Calculated properties

AlRu₂YC (Cmcm, No. 63) by r²SCAN (remark: metallic, and in good metals electrons carry most of the heat) => bulk-to-shear modulus ratio 2.86, longitudinal speed of sound 5.83 km/s, sound velocity vT (shear mode) 2.84 km/s, mean acoustic wave velocity 3.20 km/s, TD 381 K, minimum phonon thermal conductivity 1.0 W/(m·K)
CuPtMo₃N (P2₁3, No. 198) by r²SCAN => elastic constant C11 466 GPa, elastic constant C12 207 GPa, elastic constant C44 144 GPa
MgZr5Ru6 (Immm) by r²SCAN (remark: metallic, and in good metals electrons carry most of the heat) => bulk-to-shear modulus ratio 2.12, longitudinal speed of sound 5.82 km/s, sound velocity vT (shear mode) 3.13 km/s, mean acoustic wave velocity 3.50 km/s, TD 406 K, minimum phonon thermal conductivity 1.0 W/(m·K)
C11H11CuNO7 (P-1) by r²SCAN+rVV10 => 2p orbital population per C atom (occupied states) 2.5, normalized first moment of the occupied C 2p projected density of states about the VBM -5.28 eV, 2p orbital population per O atom (occupied states) 4.8, normalized first moment of the occupied O 2p projected density of states about the VBM -4.03 eV